Simulation summary

When gaseous Si(OH)⁻ (triplet, anion of: hydroxosilicon) is calculated with ωB97X-D3(BJ), the Hirshfeld charge on Si is -0.70 e, the Hirshfeld charge on the OH ligand is -0.30 e, the Hirshfeld spin population on the Si atom is 1.83 and the OH ligand Hirshfeld spin population is 0.17. We ran ωB97X-D3(BJ) on gaseous SiF3(acac)⁻ (doublet, anion of: (acetylacetonato)trifluorosilane) and found that its Hirshfeld charge on Si is 0.51 e, its algebraically smallest Hirshfeld charge of an individual fluorine atom is -0.31 e, its maximum Hirshfeld atomic charge q_max(F) is -0.26 e, its Hirshfeld charge on the acac ligand is -0.68 e, its Hirshfeld spin population on the Si atom is 0.02 and its Hirshfeld spin on each F is 0.00. We ran ωB97X-D3(BJ) on gaseous SiMe3Br⁻ (doublet, in loosely held pieces, anion of: bromotrimethylsilane) (remark: the ion is at best metastable) and found that its Hirshfeld charge on Si is 0.23 e, its Hirshfeld charge on Br is -0.77 e, its Hirshfeld spin population on the Si atom is 0.73 and its Hirshfeld spin population on the Br atom is 0.00. We ran ωB97X-D3(BJ) on gaseous SiHMe2Cl (name: chlorodimethylsilane) and found that its Hirshfeld charge on Si is 0.36 e, its Hirshfeld charge on the terminal H atom bonded to the central Si is -0.07 e, its Hirshfeld charge on each CH3 ligand is -0.07 e and its Hirshfeld charge on Cl is -0.15 e. When gaseous SiH3(NiPr2) (name: (diisopropylamino)silane (DIPAS)) is calculated with ωB97X-D3(BJ), the Hirshfeld charge on Si is 0.32 e, the lowest Hirshfeld charge on a terminal H atom bonded to the central Si is -0.10 e, the highest Hirshfeld charge on a terminal H atom bonded to the central Si is -0.08 e and the Hirshfeld charge on the diisopropylamido ligand is -0.06 e.